DFT results

formula; symmetry; functional; remark; ΔH_mix relative to La2AuAg3 (Pmm2) and La2AuZn3 (Pmm2) [meV per atom]
La4Au2Zn5Ag; Fmm2, #42; DFT (PBEsol); doubtful: the cell and its end members may not have kept one structure; -9.238
La2AuZnAg2; Cm, #8; rMS-RPBEl; doubtful: it includes the strain energy of another functional's geometry; -12.61